[r2SCAN+SOC] tetragonal Ta7Nb [I4/mmm, No. 139], (100)-oriented surface, 7.0 Å film: electron work function = 4.87 eV
[PBEsol+D3(BJ)] orthorhombic BiPO4 [Cmcm, No. 63], (100)-oriented surface, 10.5 Å film: conduction band minimum below the vacuum level = 4.10 eV
[r2SCAN+rVV10] NiCu5 [Amm2], (010) surface, 7.5 Å film: electron work function = 4.43 eV
[HSE] tetragonal Ta3V4Sn [P4/mmm, No. 123], neutral tin vacancy (Vac_Sn), 32-atom cell, from the pure elements (remark: doubtful: it includes the strain energy of another functional's geometry): formation energy E_f = 4.78 eV
[PET-OMat-S (machine-learned potential)] tetragonal BeSiSb2 [I-42d, No. 122], aluminum at the silicon position (Al_Si), 1 in 8: substitutional energy = -0.25 eV
[PET-OMat-S (machine-learned potential)] Heusler MnCo2Si [Fm-3m], Be substituting for Co, 1 in 16: substitutional energy = 0.88 eV
[PET-MAD-S 1.6 (machine-learned potential)] L12 Ag3In, (111)-oriented surface, 4.8 Å film: surface energy σ = 0.71 J/m2
[r²SCAN] Hf4AlC2Se [P-6m2]: unit-cell parameter a = 3.349 Å, lattice constant c = 13.35 Å, density = 10.80 g/cm3, average nearest-neighbor distance = 2.429 Å, shortest interatomic distance = 2.274 Å
[GGA-PBEsol] L12 TiPt3 [Pm-3m], Li substituting for Ti, 1 in 8 (remark: doubtful): substitutional energy = 0.70 eV
[r²SCAN] tetragonal SrScP [P4/nmm, No. 129], chlorine at the phosphorus position (Cl_P), 1 in 8: unit-cell parameter a = 4.174 Å, lattice constant c = 9.839 Å, doped-site bond distance d_avg, averaged over the 4 nearest neighbours = 2.732 Å, change in average atomic volume = -0.002 %
[OFR2] Pd2Se3 [R-3c], neutral Pd vacancy, 30-atom cell, Se-rich (remark: doubtful: it includes the strain energy of another functional's geometry): formation energy E_f = 0.45 eV
[GGA-PBEsol] tetragonal HfTiNbPd [P4mm, No. 99]: c13 = 119.2 GPa, c33 = 215.1 GPa, c44 = 66.88 GPa, Poisson's ratio (Voigt–Reuss–Hill average) = 0.348, longitudinal acoustic velocity (polycrystalline average) = 4.668 km/s, aggregate shear-wave velocity VS = 2.254 km/s
[HSE] RbReO4 [I41/a]: computed electronic band gap = 6.00 eV
[MN12-SX] Sc2C [P-3m1], Ge substituting for C, 25% Ge: mean density of states in a window of roughly ±0.4 eV centred on EF = 0.635 states/eV per atom
[MACE-MPA-0 (machine-learned potential)] In2Al5As6Sb [Cm], neutral As-on-In antisite (next to 1 As and 3 Sb), 42-atom cell, from the pure elements: formation energy E_f = 0.46 eV
[r²SCAN] YScN2 [Pmmm], neutral Y vacancy (site 1 of 2), 24-atom cell (remark: doubtful: the moment doesn't fit the electron count, so bands are partly filled on this k-mesh): total spin magnetic moment of the cell = 2.032 μ_B, maximum site-projected spin moment = 0.257 μ_B
[r2SCAN-L] orthorhombic V5Mo [Cmmm, No. 65], (100)-oriented surface, 8.5 Å film: mean density of states in a window of roughly ±0.2 eV centred on EF = 1.438 states/eV per atom
[GGA-PBEsol] hexagonal MgZrAl [P-62m, No. 189], (10-10)-oriented surface, 20.4 Å film: electron work function = 3.88 eV
[HSE03] rhombohedral LaBiO3 [R-3, No. 148], (0001)-oriented surface, 9.9 Å film: ionization energy = 2.61 eV
[PET-OMat-S (machine-learned potential)] tetragonal Mn3Co4Si [I4/mmm, No. 139], arsenic at the silicon position (As_Si), 1 in 4: substitutional energy = 1.04 eV
[r²SCAN] Sr2PtNiO6 [R-3], neutral Sr vacancy, 40-atom cell, from the pure elements: formation energy E_f = 8.90 eV
[HSE] WC-type HfS, chlorine at the sulfur position (Cl_S), 1 in 18: mean density of states in a window of roughly ±0.4 eV centred on EF = 0.214 states/eV per atom
[DFT-LDA] monoclinic Ta7WC4 [Pm, No. 6], vanadium at the tantalum position (site 5 of 7), 1 in 14 (remark: doubtful: it includes the strain energy of another functional's geometry): substitutional energy = 0.39 eV
[r²SCAN] trirutile NiTa2O6, tin at the nickel position (Sn_Ni), 1 in 4 (remark: doubtful: the moment doesn't fit the electron count, so bands are partly filled on this k-mesh): computed largest Eg near the Fermi energy = 1.631 eV, computed gap between the highest occupied and lowest unoccupied levels = 0.000 eV
[HSEsol] monoclinic InAl3AsSb3 [Cm, No. 8], (010)-oriented surface, 6.5 Å film: ionization energy = 5.38 eV
[GGA-PBEsol] tetragonal ZrTiPd [I4mm, No. 107] (remark: without LO-TO splitting): top zone-centre optical mode = 269 cm-1
[BLYP] TiCrC [P-62m], Ge substituting for C (9-fold site), 1 in 9: mean density of states in a window of roughly ±0.4 eV centred on EF = 0.746 states/eV per atom, spin polarisation of the electronic states near the Fermi level = -12.60 %, total spin magnetic moment of the cell = 6.514 μ_B, maximum site-projected spin moment = 0.869 μ_B
[r²SCAN] D03 Cu3Al, lead at the aluminum position (Pb_Al), 1 in 8: mean density of states in a window of roughly ±0.4 eV centred on EF = 0.267 states/eV per atom
[r2SCAN+SOC] orthorhombic ZrGe [Pnma, No. 62], (001)-oriented surface, 10.7 Å film: mean density of states in a window of roughly ±0.2 eV centred on EF = 0.449 states/eV per atom
[r²SCAN] Co2AlSi2 [C2/m]: unit-cell parameter a = 6.740 Å, unit-cell parameter b = 3.891 Å, lattice constant c = 4.585 Å, density = 5.552 g/cm3, average nearest-neighbor distance = 2.271 Å, mean bond length at the Si site for 11-fold coordination = 2.545 Å
[DFT-LDA] hexagonal Hf3Ir2Au3 [P-62m, No. 189] (remark: doubtful): mean density of states in a window of roughly ±0.4 eV centred on EF = 0.509 states/eV per atom
[GGA-PBEsol] tetragonal WMo4Si3 [I4/mcm, No. 140], (101)-oriented surface, 10.9 Å film: surface energy σ = 2.59 J/m2